DFT results

[r2SCAN] Ag₂CuAl in P2/m, neutral Cu vacancy, 32 atoms/cell: average outward relaxation of the first-neighbor shell around the defect = 0.011 Å, max. displacement of host atoms = 0.166 Å
[r2SCAN] Ta₂CrMn₈Al in P3m1, neutral Mn vacancy (next to 3 Al, 6 Mn and 3 Ta), 36 atoms/cell (remark: doubtful): average outward relaxation of the first-neighbor shell around the defect = -0.036 Å, max. displacement of host atoms = 0.127 Å
[r2SCAN] ordered In₀.₆Al₀.₄As in I4̄m2, neutral In vacancy (site 1 of 2), 30 atoms/cell: average outward relaxation of the first-neighbor shell around the defect = -0.254 Å, max. displacement of host atoms = 0.330 Å
[r²SCAN+D3(BJ)] ordered MoS₁.₂₅Se₀.₇₅ in P3m1, neutral Mo vacancy (site 4 of 4), 36 atoms/cell: average outward relaxation of the first-neighbor shell around the defect = 0.007 Å, max. displacement of host atoms = 0.156 Å
[r2SCAN] Y2SSe2 in Cmcm, neutral S vacancy, 30-atom cell: average outward relaxation of the first-neighbor shell around the defect = 0.056 Å, max. displacement of host atoms = 0.089 Å
[r2SCAN] Ga₂Al₄P₃Sb₃ in P4̄m2, neutral antisite P on the Al sublattice (site 1 of 2), 24 atoms/cell: average outward relaxation of the first-neighbor shell around the defect = 0.040 Å, max. displacement of host atoms = 0.097 Å
[r2SCAN] WCo₃Ni₄ in I4/mmm, neutral W vacancy, 32 atoms/cell: average outward relaxation of the first-neighbor shell around the defect = -0.043 Å, max. displacement of host atoms = 0.125 Å
[r2SCAN] K₂VFCl₄ in P4/mmm, neutral K vacancy, 32 atoms/cell: average outward relaxation of the first-neighbor shell around the defect = 0.007 Å, max. displacement of host atoms = 0.213 Å
[r2SCAN] Ir4Ga3Al in P4/mmm, neutral Al-on-Ga antisite (site 1 of 2), 32-atom cell: average outward relaxation of the first-neighbor shell around the defect = -0.012 Å, max. displacement of host atoms = 0.016 Å
[r2SCAN] MgCd₅Se₂Te₄ in P3m1, neutral Se vacancy (site 1 of 2), 36 atoms/cell: average outward relaxation of the first-neighbor shell around the defect = -0.357 Å, max. displacement of host atoms = 1.037 Å
[r2SCAN] InAsO4 in Cmcm, neutral As vacancy, 36-atom cell: average outward relaxation of the first-neighbor shell around the defect = -0.430 Å, max. displacement of host atoms = 1.725 Å
[r2SCAN] Ba₂Au₃Ga₄Ge in P4̄m2, neutral antisite Ge on the Au sublattice (4-fold site), 30 atoms/cell: average outward relaxation of the first-neighbor shell around the defect = 0.021 Å, max. displacement of host atoms = 0.064 Å
[r2SCAN] Sr₃Ag₂Ga₇ in C2/m, neutral Ga vacancy (site 1 of 3), 36 atoms/cell: average outward relaxation of the first-neighbor shell around the defect = -0.019 Å, max. displacement of host atoms = 0.201 Å
[r2SCAN] beta-Mn-type Mo₃Co₂N, neutral Mo vacancy, 24 atoms/cell: average outward relaxation of the first-neighbor shell around the defect = -0.027 Å, max. displacement of host atoms = 0.132 Å
[r2SCAN] TiMoMn₄ in F4̄3m, neutral antisite Mn on the Ti sublattice, 24 atoms/cell: average outward relaxation of the first-neighbor shell around the defect = -0.017 Å, max. displacement of host atoms = 0.040 Å
[PBEsol] CsTlIn₂I₄ in P2/m, neutral In vacancy (site 1 of 2), 32 atoms/cell: average outward relaxation of the first-neighbor shell around the defect = 0.199 Å, max. displacement of host atoms = 0.271 Å